According to LAK on r2SCAN geometries, an O atom (bonded to 2 In and 2 Zn at 1.95 to 2.28 Å) in low-density non-crystalline InGaZnO₄ (mass density 5.53 g/cm³) (defect-free, quenched sample 8) (remark: such values missed their lab check; a learned potential made the glass) has a ¹⁷O QCC (C_Q) of 2.59 MHz.